Simulation summary

C14H6CoKN2O8 (I41/a, #88) | r2SCAN+rVV10 | shear modulus μ 8.2 GPa | Young's modulus (Y) 21.9 GPa | Poisson's ratio ν 0.34 | volumetric mass density 2.15 g/cc | inverse volume compressibility 23.1 GPa | universal anisotropy index A^U 0.82
ordered MgSe0.75S0.25 (R3m, #160) | DFT-HSE06 | calculated direct band gap 3.69 eV | calculated E_gap with SO coupling 3.55 eV | calculated direct gap Eg,dir with spin-orbit coupling included 3.55 eV
SrCuGa3 (Cmcm) | DFT-r2SCAN | average Bader charge of Sr 1.36 e | average Bader charge of Cu -0.55 e | average Bader charge of Ga -0.27 e
CdSiSb2 (I-42d, #122) | r2SCAN+rVV10 | mean atomic volume 29.9 A^3/atom